{"formula": "ceria (ceric oxide)", "sg": "No. 225", "case": "point defect Ti_Ce", "xc": "DFT-HSE06", "remark": "this charge state isn't settled", "distance from the Ti atom to its nearest neighbour, O (charge +4) [Å]": 1.89, "displacement of the Ti atom from the lattice site (charge +4) [Å]": 0.75}
{"formula": "tetragonal (P42/nmc) phase of Hf0.5Zr0.5O2 with cation-site Al on 6.25% of cation sites and anion-site Cl on 3.12% of anion sites", "case": "stress-free, one quasi-random Hf15Zr15Al2O62Cl2 cell", "xc": "DFT-HSE06", "remark": "not checked against measurements; the tetragonal cell is distorted, and is tetragonal only on average", "theoretical band gap (counting any defect levels) [eV]": 5.79}
{"formula": "the aqueous cleavage of the Ge-O bond of Ge(GeH3)3-OH (a cluster model of germanium) by acid hydrolysis with H3O⁺", "case": "3 further explicit waters, etchant at 1 mol/L, associative path", "xc": "PBE0-D3(BJ)/SMD//B3LYP-D4", "remark": "this method missed its lab check; the vibrations don't confirm a saddle", "Gibbs energy of the second transition state relative to the separated reactants (Ge-O breaks and H transfer, 25 °C) [kJ/mol]": 31.9}
{"formula": "Si22C22O33H66 model of organosilicate glass (SiCOH) with a methyl-to-silicon ratio of 1", "case": "reaction Si-O + CH3OH → Si-OCH3 + H-O of one molecule with one Si-O bond, at one 1.62 Å bond picked as typical, with the attacked Si bonded to 3 O and 1 C, and the leaving O to 2 Si at an angle of 132° to the bond", "xc": "transition-state theory on r²SCAN+rVV10", "remark": "not checked against measurements; the glass is a bond-switching model; no tunnelling or back reaction", "log10 of the prefactor in s⁻¹ (including the zero-point term, 25 °C)": 13.8, "log10 of the rate constant in s⁻¹ (once the molecule is beside the bond, 400 °C)": -2.4, "log10 of the rate per bond in s⁻¹ (in equilibrium with the gas at 1 bar, 400 °C)": -6.3, "log10 of the prefactor in s⁻¹ (including the zero-point term, 400 °C)": 12.8, "log10 of the rate constant in s⁻¹ (once the molecule is beside the bond, 900 °C)": 3.8, "log10 of the rate per bond in s⁻¹ (in equilibrium with the gas at 1 bar, 900 °C)": -1.4}
{"formula": "initially unpassivated copper (100) surface with sulfur adsorbed to an areal density of 11.8 atoms/nm²", "case": "1.01 nm² cell", "xc": "r²SCAN+rVV10", "remark": "a rebuilt layer, which a real surface needn't reach; from a provisional projection", "mean ICOHP of the intact back bonds to Cu before the modification (lifted surface Cu bonded to 2 S of the added atoms) [eV]": -1.09, "mean ICOHP of the intact back bonds to Cu after the modification (lifted surface Cu bonded to 2 S of the added atoms) [eV]": -0.62}
{"formula": "electron-attachment-induced ligand dissociation of gaseous NbF5(thf) into NbF5⁻ and THF", "case": "thf: tetrahydrofuran", "xc": "ωB97M-V//ωB97X-D3(BJ)", "remark": "not checked against measurements", "thermochemical threshold energy at 0 K [eV]": -0.76}
{"formula": "bixbyite yttrium sesquioxide", "case": "(Ca_Y–Ge_Y) defect complex, charge +1, spin 1/2, on the Y site with 6 O at a mean 2.28 Å and the Y site with 6 O at a mean 2.28 Å, about C1 symmetry, nucleus: Y with 6 O at 2.24 to 2.36 Å, 4.95 Å from the atom with the most spin", "xc": "r²SCAN on HSE06 geometries", "net spin on the atom (in its Voronoi cell) [electrons]": 0.002}
{"formula": "hexagonal boron nitride", "case": "(Mg_B–V_N) defect complex, at the measured lattice, charge -1, spin 1/2, about Cs symmetry, nucleus: N with 3 B at 1.44 to 1.45 Å, 3.48 Å from the atom with the most spin, mean of 2 alike", "xc": "r²SCAN on HSE06 geometries", "quadrupole coupling eQVzz/h of ¹⁴N [MHz]": -0.08, "net spin on the atom (in its Voronoi cell) [electrons]": 0.015}
{"formula": "rhombohedral dibismuth tritelluride", "case": "point defect Re_Bi", "xc": "DFT-HSE06", "remark": "this method missed its lab check on levels", "zero phonon line (hole capture at charge 0) [eV]": 0.69, "relaxation energy (hole capture at charge 0) [eV]": 0.08, "emission peak if radiative (hole capture at charge 0) [eV]": 0.61, "emission width at 300 K (hole capture at charge 0) [eV]": 0.15}
{"formula": "zincite (zinc monoxide)", "case": "point defect F_i, charge -1", "xc": "r²SCAN + T-matrix", "remark": "not checked against measurements; the defect's scattering is probably a little low; a charged defect's resonance can depend on the cell's size", "lowest resonant phonon-scattering frequency (sharp or broad, from the scattering phase shifts) [THz]": 5.6}
{"formula": "polar orthorhombic (Pca21) ZrO2 with Ge on 3.12% of the cation sites and Ti on 3.12% of the cation sites", "case": "stress-free, one quasi-random Zr30GeTiO64 cell, uniform polarization reversal through the tetragonal structure", "xc": "r²SCAN+rVV10", "remark": "this method missed its lab check; real films switch at far lower fields", "intrinsic coercive field from the path's steepest slope (forward) [MV/cm]": 8.3, "intrinsic coercive field from the path's steepest slope (backward) [MV/cm]": 7.8}
{"formula": "monoclinic P21/c HfO2 co-doped with Sc (3.12%) and P (3.12%) on the cation sublattice", "case": "stress-free, one quasi-random Hf30ScPO64 cell", "xc": "r²SCAN+rVV10", "effective coordination number of Sc": 6.4, "mean bond length of Sc [Å]": 2.145, "effective coordination number of Hf": 6.5, "mean bond length of Hf [Å]": 2.118, "effective coordination number of P": 4.0, "mean bond length of P [Å]": 1.555}
{"formula": "elemental ruthenium", "sg": "No. 194", "case": "in shear on (10-11) along [-12-10], other stresses relaxed", "xc": "DFT-r2SCAN", "remark": "past the first instability in r2SCAN", "stiffness of the softest long-wavelength acoustic wave (at 14% shear strain) [GPa]": 88.8, "stiffness of the softest long-wavelength acoustic wave (at 17.5% shear strain) [GPa]": 36.2}
{"formula": "zinc-blende ZnS", "sg": "F-43m", "case": "N on S's site, net spin 1 μB at charge 0 and 0 μB at charge -1", "xc": "DFT-r2SCAN", "remark": "one charge would lose its carrier to a band; such values missed their lab check", "relaxation energy (charge -1, from the geometry of charge 0) [eV]": 1.55}
{"formula": "Si28B6P4O75 glass (a borophosphosilicate with Si, B and P in the atomic proportions 14:3:2)", "case": "reaction B-O + H2S → B-SH + H-O of one molecule with one B-O bond, at one 1.36 Å bond picked as typical, with the attacked B bonded to 3 O, and the leaving O to 1 B and 1 Si at an angle of 137° to the bond, with the molecule beside it, before it reacts", "xc": "r²SCAN+rVV10", "remark": "the glass is a bond-switching model", "distance from the attacked B to the leaving O [Å]": 1.35, "distance from the attacked B to the molecule's S [Å]": 3.79, "distance from the molecule's S to the transferred H [Å]": 1.34, "distance from the leaving O to the transferred H [Å]": 4.55}
{"formula": "amorphous In-Ga oxide (In:Ga = 2:1)", "case": "In atom (with a share of the trapped electrons; neighbours O at 2.07, 2.19, 2.39, 2.43 and 2.49 Å; nearest metal Ga at 2.71 Å; 2.65 Å from the defect) at interstitial H (charge -1; as a hydroxyl; nearest metals Ga at 2.3 Å, Ga at 2.4 Å, In at 2.6 Å, In at 2.8 Å and Ga at 3.0 Å)", "xc": "HSE06 on r²SCAN geometries", "remark": "such values missed their lab check, which had only other elements; a learned potential made the glass; it may ionize in a larger cell; metals trap two of the electrons, and in HSE06 such forms are almost never as stable as charge +1; includes a lasting rearrangement of the glass", "quadrupole coupling C_Q of ¹¹⁵In [MHz]": -433, "field-gradient asymmetry η": 0.79}
{"formula": "amorphous In-Zn oxide (In:Zn = 1:3)", "case": "O atom (bonded to 1 In and 3 Zn; 2.94 Å from the defect) at an O vacancy holding two H (charge +2; as one H on metal and a hydroxyl; the missing O was bonded to 4 Zn; nearest metals Zn at 1.9 Å, Zn at 1.9 Å, Zn at 2.1 Å, Zn at 3.2 Å and Zn at 3.4 Å)", "xc": "DFT-r2SCAN", "remark": "such values missed their lab check; a learned potential made the glass", "quadrupole coupling C_Q of ¹⁷O [MHz]": 3.08, "field-gradient asymmetry η": 0.30}
{"formula": "Ge4Se3S", "sg": "No. 2", "case": "point defect Sn_Ge, an ordered alloy, on the 2i site with 1 S + 2 Se neighbours at a mean 2.53 Å, with the pure elements as reservoirs", "xc": "r²SCAN+rVV10 with HSE06 band edges", "remark": "not checked against measurements", "formation energy with Fermi level in mid gap [eV]": -0.50, "most stable charge with Fermi level in mid gap [e]": 0.00}
{"formula": "amorphous indium-gallium oxide (1:5 In:Ga)", "case": "O atom (bonded to 3 Ga; 2.68 Å from the defect) at an O vacancy with two H 3.9 and 4.1 Å away (charge 0; as two H on metals; the missing O was bonded to 3 Ga; the metals nearest to the vacant site are Ga at 2.1 Å, Ga at 2.1 Å, Ga at 2.8 Å, Ga at 2.9 Å and Ga at 2.9 Å)", "xc": "LAK on r²SCAN geometries", "remark": "such values missed their lab check; a learned potential made the glass; includes a lasting rearrangement of the glass", "quadrupole coupling C_Q of ¹⁷O [MHz]": 5.58}
{"formula": "reaction Mo(acac)3* + O* → Mo(CH3C(O)CC(CH3)O)(acac)2* + OH* on Mo(110) precovered with 6.8 O per nm²", "case": "1.75 nm² cell, acac: acetylacetonate", "xc": "optB88-vdW//rev-vdW-DF2", "remark": "the same calculation in rev-vdW-DF2 missed its lab check on clean surfaces' barriers; close to its periodic image, so may depend on the cell's size; the clean surface's cell may differ in width", "energy of the transition state less that on the clean surface, both relative to the gas [eV]": 2.40}
{"formula": "CHCHCCHCC_ads on iridium (100)", "xc": "optB88-vdW//rev-vdW-DF2", "remark": "the same calculation in rev-vdW-DF2 missed its lab check", "formation energy (against CH4(g) and H2(g)) [eV]": 5.51}
{"formula": "hafnium zirconate", "sg": "No. 7", "case": "(Si_Hf–O_i) defect complex, polar orthorhombic phase, Hf and Zr in alternate (001) planes, charge -2, at a 3-fold site of O, C1 symmetry, local vibrational mode: the highest of 3 found about its light atoms, mainly a stretch of Si-O", "xc": "HSE06 at r²SCAN's lattice", "remark": "its lab check passed, but had no case like this", "harmonic wavenumber [cm-1]": 870}
{"formula": "tetragonal (P42/nmc) ZrO2:Al with Al at a cation-site fraction of 12.5% and compensating V_O at an O-site fraction of 3.12%", "case": "clamped to the polar phase's (111) plane at 0% biaxial strain, in its own lowest orientation, one quasi-random Zr28Al4O62 cell", "xc": "r²SCAN+rVV10", "remark": "the tetragonal cell is distorted, and is tetragonal only on average", "effective coordination number of Al": 4.3, "mean bond length of Al [Å]": 1.828, "effective coordination number of Zr": 6.5, "mean bond length of Zr [Å]": 2.145, "effective coordination number of O": 3.1, "mean bond length of O [Å]": 2.088}
{"formula": "RhCl adsorbed on the mixed aluminum/rhodium-terminated (110) face of RhAl already covered with 5.9 AlCl species per square nanometer", "case": "1.01 nm² cell", "xc": "RPBE//rev-vdW-DF2", "remark": "the same calculation in rev-vdW-DF2 missed its lab check on clean surfaces; an adsorbed state may be short-lived", "formation energy (against Rh(s), HCl(g) and H2(g)) [eV]": -1.26, "change in adsorption energy from the clean surface (positive if weaker) [eV]": -1.29}